Task: estimate the hybrid DFT (HSE06) result for nitrogen substituting for oxygen in amorphous InGaZnO4 generated with a cooling rate of 3 K/ps (at an O site originally bonded to Ga at 1.88 Å, Zn at 2.02 Å, Zn at 2.10 Å, In at 2.29 Å) (remark: a learned potential made the glass; not checked against measurements, and a related check on crystals missed; a single hole may be bound too weakly; one site in one model; includes a lasting rearrangement of the glass).
Answer: transition level ε(+1/0) measured down from the CBM 0.21 eV and transition level ε(+1/0) measured from the VBM 2.37 eV